Simulation summary

At the Tersoff (force field) level, Ge3Si in Pmma, No. 51 (+3% biaxial strain in the (010) plane) (remark: without LO-TO splitting) shows a highest zone-center phonon frequency of 413 cm-1.
At the PET-OMAD-S+D3(BJ) (machine-learned potential) level, MgHgO2 in R-3m, No. 166 (remark: without LO-TO splitting) shows a highest zone-center phonon frequency of 672 cm-1.
At the PET-OMat-S (machine-learned potential) level, SiGeN2O in P1, No. 1 (+1.5% biaxial strain in the (001) plane, other dimensions held) (remark: without LO-TO splitting) shows a highest zone-center phonon frequency of 899 cm-1.
At the r2SCAN level, InGa2AlAs4 in I-42m, No. 121 (remark: without LO-TO splitting) shows a highest zone-center phonon frequency of 366 cm-1.